First-principles data

crystal & method & remark & thermochemical threshold at 0 K [eV] \\
\hline
the gas-phase dissociative ionization e⁻ + BH3(NH3) → BH2(NH3)⁺ + H + 2 e⁻ & B2GP-PLYP-D3(BJ)//ωB97X-D3(BJ) & not checked against measurements & 9.81 \\